We ran DFT (PBEsol) on Na2SiO3 (Cmc2_1) and found that its mean electronic relative permittivity is 2.454 and its long-wavelength refractive index (mean over directions) is 1.567. In the lab, it shows a refractive index of 1.52 (orthorhombic, single listed value). We ran HSE06@PBE on CdZnSeTe (11-20) (R3m) (8.6 Å film) and found that its ionization potential is 5.99 eV.